When the reaction C2H5* + H* → C2H6(g) (recombinative desorption) at two bonded surface atoms (Ga-C2H5 and N-H) on otherwise adsorbate-free GaN(10-10) surface (1.32 nm² cell) is calculated with r2SCAN+rVV10, the Bader charge of the reacting Ga atom at the transition state is 1.64 e, the Bader charge of the reacting N atom at the transition state is -1.62 e, the Bader charge of the reacting H atom at the transition state is 0.33 e and the Bader charge of the reacting C atom at the transition state is -0.41 e.

When gaseous TaF4(NCO) (name: tetrafluoro(isocyanato)tantalum) is calculated with ωB97M-V without VV10//ωB97X-D3(BJ), the dipole moment μ is 0.74 D.

When an O atom (bonded to 1 In, 2 Ga and 1 Zn; to 2 Ga and 1 Zn without the defect; 3.08 Å from the defect) at interstitial H (charge -1; as a hydroxyl; nearest metals Ga at 2.4 Å, Ga at 2.5 Å, Ga at 2.7 Å, In at 2.8 Å and Ga at 2.9 Å) in a-InGaZnO4 is calculated with HSE06 on r2SCAN geometries (remark: such values missed their lab check; a learned potential made the glass; it may ionize in a larger cell; metals trap two of the electrons, and in HSE06 such forms are almost never as stable as charge +1), the oxygen-17 quadrupolar coupling C_Q is -1.85 MHz.

We ran one-shot HSE06 on r2SCAN+rVV10 orbitals and geometries on a free-standing HfO2 slab (parent phase: tetragonal P42/nmc, orientation: (110), cation layers: 8) (indexed on a 3.6 × 3.6 × 5.2 Å cell, with 2 × (O replaced by 2 F) on each face per 26 Å² cell) (remark: not checked against measurements; it may have no barrier to the lower form; only metastable; the k-mesh can miss a band edge) and found that its ionisation energy on the higher-vacuum-level side is 8.73 eV, its ionisation energy on the lower-vacuum-level side is 8.70 eV, its electron affinity χ on the side with the higher vacuum level is 2.45 eV, its electron affinity χ at the face with the lower vacuum level is 2.42 eV and its computed electronic band gap (counting any surface states) is 6.28 eV.

We ran GGA-PBEsol on lutetium-doped wurtzite AlN (4.17% of cation sites) (stress-free, one quasi-random Al46Lu2N48 cell, single domain) (remark: not checked against measurements) and found that its piezoelectric tensor element e33 is 1.65 C m⁻², its piezoelectric tensor element e31 is -0.65 C m⁻², its piezoelectric tensor element e15 is -0.35 C m⁻² and its effective thin-film piezoelectric coefficient e31,f is -1.21 C m⁻².

When ScPt2Si (Cmcm) (r2SCAN structure, axes a < c < b) is calculated with r2SCAN with spin–orbit coupling + Boltzmann transport with a constant mean free path (remark: not checked against measurements), the orbital MR (B ⊥ I, Bλ = 100 T nm, three-axis average) is 0.91 %, the orbital MR (B ⊥ I, Bλ = 1000 T nm, three-axis average) is 34 %, the orbital LMR at B × MFP = 100 T nm (mean of three axes) is 0.19 % and the orbital LMR at B × MFP = 1000 T nm (mean of three axes) is 6.3 %.

When substitutional Si on the B site (Si_B) in zinc-blende BP (F-43m) (charge +1, no free-carrier scattering, 1e20 defects/cm³) is calculated with r2SCAN + T-matrix and Boltzmann transport (remark: this method missed its lab check on dopants that give free carriers), the avg. phonon-defect relaxation rate 1/τ_def (f = 1.5 THz) is 0.020 ns⁻¹, the avg. phonon-defect relaxation rate 1/τ_def (f = 2 THz) is 0.064 ns⁻¹, the avg. phonon-defect relaxation rate 1/τ_def (f = 3 THz) is 0.37 ns⁻¹, the avg. phonon-defect relaxation rate 1/τ_def (f = 4 THz) is 1.5 ns⁻¹, the avg. phonon-defect relaxation rate 1/τ_def (f = 6 THz) is 33 ns⁻¹ and the avg. phonon-defect relaxation rate 1/τ_def (f = 8 THz) is 100 ns⁻¹.

When a C vacancy near the interface of SiO2 on 4H-SiC(11-20) (2.2 Å into the 4H-SiC from interface 2, at a site bonded to 4 Si) is calculated with HSE (remark: one site in one model; the defect moves or rebonds away from this site; a charge may be bound only by the small cell; this method missed its lab check), the Fermi-contact term A_iso for Si-29, atom of highest spin density, q = -1 is -36.8 MHz.